Computed values

As measured, MgS (Fm-3m) has a density of 2.66 g/cm³ (calculated from X-ray cell).
Q: What does PBEsol give for MgS (#186)?
A: The crystal density is 2.078 g/cc, the mean distance to the closest neighbouring atom is 2.444 Å, the a-axis length is 4.008 Å, the c-axis length is 12.96 Å and the average nearest-neighbor distance at the 4-coordinate Mg site is 2.446 Å.

Experimentally, TaC (Fm-3m) has a density of 14.48 g/cm³ (theoretical density).
Q: What does PBEsol give for WC-type TaC?
A: The crystal density is 14.12 g/cc, the mean distance to the closest neighbouring atom is 2.258 Å, the a-axis length is 3.027 Å, the c-axis length is 2.859 Å and the average nearest-neighbor distance at the 6-coordinate C site is 2.258 Å.